| Compound | Space group | Functional | Result |
|---|---|---|---|
| CoPd4Au | Pmmm, no. 47 | DFT-r2SCAN | optical reflectivity R at 450 nm 61 %; optical reflectivity R at 550 nm 66 %; optical reflectivity R at 633 nm 69 %; optical reflectivity R at 650 nm 69 % |
| Ba3Au2In7 | R-3m | DFT-r2SCAN | total DOS at the Fermi energy calculated with SOC 0.50 per eV per atom |
| Sn | I4/m | DFT-r2SCAN | L* 94; colour parameter a* 0.00; colour coordinate b* 2; CIELAB chroma C* 2 |
| CaNi2GeSi | I4mm, no. 107 | DFT-r2SCAN | ΔEf -0.6 eV/atom |